DFT results

[DFT-PBEsol] wurtzite AlN with Zn on 16.7% of the cation sites and Hf on 16.7% of the cation sites, stress-free, one quasi-random Al32Zn8Hf8N48 cell, single domain (remark: not checked against measurements): elastic constant C11 = 301 GPa, elastic constant C12 = 139 GPa, elastic constant C13 = 122 GPa, elastic constant C33 = 243 GPa, elastic constant C44 = 87 GPa
[RPBE on rescaled rev-vdW-DF2 geometries] H in place of one Ir atom 0.3 Å below the Al/Ir-terminated IrAl(110) surface, H sits at the side of the vacancy, whose formation is included (remark: the same calculation in rev-vdW-DF2 missed its lab check on pure metals): substitution energy (H taken from gaseous ½ H2, Ir returned to solid Ir) = 0.96 eV, segregation energy (from the like site 4.4 Å deep, negative if this site is favored) = -0.98 eV
[ωB97M-V/C-PCM//B3LYP-D4] aqueous cleavage of the Si-O bond of Si(OH)2-O in the ring Si(OH)2O(Si(OH)2O)3 (a cluster model of SiO2) by H3PO4, 3 additional explicit water molecules, 1 M etchant, associative mechanism (remark: this method missed its lab check): Gibbs energy barrier at 25 °C (largest rise from the reactants or any minimum reached first) = 64.3 kJ/mol, log10 of the Eyring rate per bond in s⁻¹ (25 °C, 1 mol/L of etchant) = 1.5
[r2SCAN+rVV10] (0001) surface of β-Si₃N₄ with NH₂ and NH coverages of 6.0 and 6.0 nm⁻², surface N atom (bonded to 2 H and 2 Si; donating 2 H bonds to N; 1.4 Å below the adsorbate-free surface's top heavy atom) beside the adsorbed product of the step N-MoCl4* + N2H4 → N-MoCl3(NHNH2)* + HCl (earlier: MoCl5 binds at N-H and loses Cl as HCl), coverage = 0.67/nm2 (remark: the product may have lower forms): bond length N-H = 1.05 Å, shortest bond length N-Si = 1.80 Å, longest bond length N-Si = 1.82 Å, shortest hydrogen-bond length from H to its acceptor (donated to N) = 1.75 Å
[r2SCAN+rVV10] a regular Zn-O bond near the interface of amorphous HfO2 on amorphous InGaZn4O7, 0.2 Å into the amorphous HfO2 from interface 1, total charge 0, reaction: among the atoms of Zn-O + H2O, a step that breaks O-Hf and O-H and forms Ga-O, Zn-O, Zn-O, O-Hf and O-H (remark: one path at one site in one model; a more direct path may be much lower; not checked against measurements): energy of the transition state relative to the neutral site alone and H2O in the gas = 0.16 eV
[optB88-vdW//r2SCAN+rVV10] disordered RuO2 layer on Ru(0001), with 3.8 OH per nm² (a model of ruthenium's native oxide), reaction O-H* + MoOCl4 → O-MoOCl3* + HCl, 1.57 nm² cell (remark: r2SCAN+rVV10 missed its lab check on barriers; its electronic state is in doubt; one patch of a glass that a learned potential made; other bonds change too): transition-state energy (relative to the separated reactants) = -1.23 eV
[r2SCAN+rVV10//rev-vdW-DF2] the reaction 4 PtSi(s) + PtF6(g) → 5/2 Pt2Si(s) + 3/2 SiF4(g) (remark: this method missed its lab check, putting depositions too far uphill): electronic reaction energy = -16.97 eV, reaction free energy with each gas at 1 bar (200 °C) = -17.10 eV, reaction free energy with each gas at 1 bar (300 °C) = -17.14 eV, reaction free energy with each gas at 1 bar (400 °C) = -17.17 eV
[DFT-PBEsol] Mg/Ge co-substituted wurtzite GaN with cation-site fractions of 12.5% Mg and 12.5% Ge, σ = 0, monodomain, single SQS configuration, Ga₃₆Mg₆Ge₆N₄₈ (remark: not checked against measurements): elastic constant C11 = 316 GPa, elastic constant C12 = 120 GPa, elastic constant C13 = 90 GPa, elastic constant C33 = 338 GPa, elastic constant C44 = 85 GPa